Computed values

Within PBE+rVV10L, a freestanding sheet of In2SeS (R3m) (1 layer) (remark: doubtful) is found to have an ionisation energy of 6.1 eV.
The (11-20) facet of aluminum gallium arsenide Al2GaAs3 (P3m1) (6.0 Å film) was studied in PBE0@PBE, where its ionisation energy equals 6.0 eV.